Computed values

According to r2SCAN meta-GGA, the (21-31) surface of Ag6NiF12 [R-3] has a work function of 6.5 eV.